Simulation summary

orthorhombic La2Ge5 (Cmmm, No. 65) by r2SCAN → imaginary dielectric function ε2 (interband only) at 3 eV 16, imaginary dielectric function ε2 (interband only) at 5 eV 9.3
tetragonal Hf3Mn2Zn (P4/mmm, No. 123) by r2SCAN → imaginary dielectric function ε2 (interband only) at 0.5 eV 60, imaginary dielectric function ε2 (interband only) at 0.75 eV 46, imaginary dielectric function ε2 (interband only) at 1 eV 27, imaginary dielectric function ε2 (interband only) at 1.25 eV 21, imaginary dielectric function ε2 (interband only) at 1.5 eV 17, imaginary dielectric function ε2 (interband only) at 2 eV 15
orthorhombic Y3As2S (Immm, No. 71) by r2SCAN → imaginary dielectric function ε2 (interband only) at 0.5 eV 4.4, imaginary dielectric function ε2 (interband only) at 0.75 eV 1.0, imaginary dielectric function ε2 (interband only) at 1 eV 0.41, imaginary dielectric function ε2 (interband only) at 1.25 eV 0.23, imaginary dielectric function ε2 (interband only) at 1.5 eV 0.15, imaginary dielectric function ε2 (interband only) at 2 eV 3.1
monoclinic Ca2CuAg (P21/m, No. 11) by r2SCAN → imaginary dielectric function ε2 (interband only) at 0.5 eV 37, imaginary dielectric function ε2 (interband only) at 0.75 eV 44, imaginary dielectric function ε2 (interband only) at 1 eV 25, imaginary dielectric function ε2 (interband only) at 1.25 eV 16, imaginary dielectric function ε2 (interband only) at 1.5 eV 12, imaginary dielectric function ε2 (interband only) at 2 eV 11
orthorhombic La2Pd3Cu (Pmm2, No. 25) by r2SCAN → imaginary dielectric function ε2 (interband only) at 3 eV 14, imaginary dielectric function ε2 (interband only) at 5 eV 6.9
tetragonal Ta5Sn2Si (I4/mcm, No. 140) by r2SCAN → imaginary dielectric function ε2 (interband only) at 3 eV 16, imaginary dielectric function ε2 (interband only) at 5 eV 11
monoclinic ZrTaS4 (P2/m, No. 10) by r2SCAN+rVV10 → imaginary dielectric function ε2 (interband only) at 0.5 eV 3.9, imaginary dielectric function ε2 (interband only) at 0.75 eV 2.8, imaginary dielectric function ε2 (interband only) at 1 eV 0.57, imaginary dielectric function ε2 (interband only) at 1.25 eV 0.15, imaginary dielectric function ε2 (interband only) at 1.5 eV 1.2, imaginary dielectric function ε2 (interband only) at 2 eV 7.6
rhombohedral FeGa (R-3m, No. 166) by r2SCAN → imaginary dielectric function ε2 (interband only) at 3 eV 13, imaginary dielectric function ε2 (interband only) at 5 eV 13